{"compound": "Ge-substituted InGaZnO4 (R3m, 25% of the Zn sublattice, 3.1×10²¹ cm⁻³)", "system": "periodically doped crystal, Ga and Zn segregated by layer, neutral dopants in a Cs configuration, cell held at the pristine r2SCAN size and shape, no spin-orbit interaction", "method": "TASK on r²SCAN geometries", "remark": "not checked against measurements; the host is distorted throughout the cell; the valence band edge is ill-defined", "calculated centroid of the Ge s-derived gap state above the VBM [eV]": 1.63, "calculated Ge-s impurity band bottom relative to EV [eV]": 1.27, "calculated energy of the top of the Ge s gap level above Ev [eV]": 1.80, "filling of the Ge s level in the gap [%]": 100, "Ge character of the Ge s-like in-gap state [%]": 33}